Crystal & Space group & Case & Theory & Remark & Directional harmonic mean hole mass ⟨1/m$_h$*⟩⁻¹ [mₑ] \\
\hline
TiSiO$_4$ & C2 & (010) in-plane biaxial strain of +1% & WC & doubtful & 1.957 \\